DFT results

Compound  Space group  Method  Remark  E_form [eV/atom]
Br4InRb2Tl  P2/m  r2SCAN  -  -1.50
GaLaSe2  P2_1/m  N12  doubtful: it includes the strain energy of another functional's geometry  -1.32
Al5N2Sb3  Imm2  MS2  doubtful: it includes the strain energy of another functional's geometry  -0.37
C4Cr2MoSi  P3m1  mBEEF  -  0.35
BeKP2Rb3  R3m  r2SCAN  -  -0.49
AlN4PZn2  I-4  PBEsol  -  -0.80
Fe2La2O3S2  I4/mmm  mBEEF  -  -2.33
VCr3W2  Amm2  RPA@r²SCAN  -  0.00
GeNi2O6  C2/m  mBEEF  doubtful: it includes the strain energy of another functional's geometry  -1.19
CoNi2In2  P3m1  r2SCAN  doubtful  0.07
Hf2RhRu  Fm-3m  r2SCAN  -  -0.85
As2Ga4NP  R3m  r²SCAN+SOC  -  -0.28
Ca2O3Sc  Immm  rSCAN  -  -3.18
AgAuSb4  P2/m  optPBE-vdW  -  0.05
C5Si4Ti  P3m1  PBEsol  -  -0.19
Al5InN3P3  P3m1  PBEsol  -  -0.55